Calculated properties

Task: estimate the r²SCAN+rVV10 result for the reaction Ge-O + HBr → Ge-Br + H-O of one molecule with one Ge-O bond in amorphous phase of GeO2 (local geometry of one site selected for a low transition state: Ge–O 1.74 Å, Ge–O–Ge 131°, 4 O nearest neighbours at the attacked Ge, 2 Ge at the leaving O) (remark: not checked against measurements; a learned potential made the glass).
Answer: energy of the molecule beside the bond before it reacts (relative to the free gas and the empty glass) -0.26 eV